First-principles data

- In2Zn2Mg2Sr(11-20) [R-3m, no. 166], 9.2-Å-thick slab: GAM work function 3.60 eV
- ReMoTaS6, isolated sheet: r2SCAN E_vac − E_VBM 5.72 eV
- Pb2Si3Ge5 [Imm2]: r2SCAN enthalpy of formation 0.16 eV atom⁻¹
- SrGeF, (11-20) film, about 8 Å thick (on the ordered crystal's own axes), with Si for the outermost Ge: HSEsol calculated band gap 0.65 eV
- 4H-NbSe2 [P-6m2]: HSE06+D3(BJ) electronic density of states near the Fermi level (within about 0.4 eV) 0.596 states/eV per atom
- Ag3PSe4 [P-43n, no. 218], neutral V_P center, supercell size: 32 atoms, reference: pure elements: PBEsol (remark: doubtful: the cell's symmetry or starting geometry may have kept it from a lower structure) ΔEf 2.16 eV
- Cs5AuO2Se [P4/mmm], neutral Se vacancy, 36-atom cell: r2SCAN calculated widest gap in the density of states around EF 0.892 eV, calculated gap between the highest occupied and lowest unoccupied levels 0.096 eV
- CrTe3Se8 [P-3m1, no. 164]: rev-vdW-DF2 density 5.846 g/cm^3, ⟨dNN⟩ 2.655 Å, length of lattice vector a 7.783 Å, unit cell dimension c 5.775 Å, avg. distance from Te to its 6 NNs 2.823 Å, avg. distance from Cr to its 6 NNs 2.535 Å
- face-centered cubic Pd(111), 13.4-Å-thick slab: PBEsol surface energy per unit area 1.71 J/m2 [measured: Pd (fcc, Fm-3m): mean surface energy = 2.1 J/m²]
- BaSi4O9 [P-6c2], Au substituting for Si (6-fold site), 1 in 8: HSE06 ΔE_sub 10.62 eV
- AcAt3 [P63/m], (0001) surface, 9.8 Å film: PBEsol surface energy per unit area 0.28 J/m2
- Na4C4P3N [Fmm2, no. 42]: HSE06 calculated band gap 3.86 eV
- HgMgS2 [R-3m, no. 166]: LDA calculated widest gap in the density of states around EF 1.307 eV, calculated gap between the highest occupied and lowest unoccupied levels 1.307 eV
- In2Mg(10-10) [P-62m, no. 189], 9.7-Å-thick slab: LDA (remark: doubtful: it includes the strain energy of another functional's geometry) surface energy per unit area 0.69 J/m2
- Sn4In3AgBa2 [C222, no. 21]: PBEsol electronic density of states near the Fermi level (within about 0.4 eV) 0.372 states/eV per atom
- Zn2GeTe4 [C2, no. 5]: PBEsol length of lattice vector a 8.302 Å, unit-cell edge length b 11.70 Å, unit cell dimension c 5.871 Å, density 5.872 g/cm^3, ⟨dNN⟩ 2.620 Å, avg. distance from Zn to its 4 NNs 2.640 Å
- SnZnPSb [Cc, no. 9], Se_P center, substituted fraction x = 1/8: PBEsol calculated gap between the highest occupied and lowest unoccupied levels 0.000 eV
- ZnO(001) [Pnma, no. 62], 13.0-Å-thick slab: r²SCAN+D3(BJ) E_vac − E_VBM 5.44 eV [measured: ZnO (P63mc): ionisation energy = 7.3 eV (n-type, depends on adsorbed gases)]
- SnPt3Sc2(10-10) [P-3m1, no. 164], 4.0-Å-thick slab: HSE06 (remark: doubtful) electronic density of states near the Fermi level (within about 0.2 eV) 0.421 states/eV per atom
- Sr2CN2F2 [P-3m1], (11-20) surface, 6.0 Å film: GW (G0W0@r²SCAN) (remark: doubtful) calculated band gap 5.19 eV
- CoNbSi [P4/nmm, no. 129]: PBEsol electronic density of states near the Fermi level (within about 0.2 eV) 0.461 states/eV per atom
- W2V2BC3 [Cm, no. 8]: PET-OMAD-S (machine-learned potential) enthalpy of formation -0.04 eV atom⁻¹
- Al2Ag2STe3 [C2, no. 5]: PBEsol polycrystalline transverse sound velocity 1.868 km s⁻¹, ΘD (elastic) 207.7 K
- NiFe2Mn [I4/mmm, no. 139], neutral Fe_Ni center, supercell size: 36 atoms, reference: pure elements: r2SCAN (remark: doubtful: it relaxed to a cell whose proportions differ from the given one's by over 8%) ΔEf 0.57 eV